Simulation summary

| formula | functional | ΔE relative to R3m [meV atom⁻¹] |
|---|---|---|
| moissanite-6H (SiC) | PBEsol | -0.27 |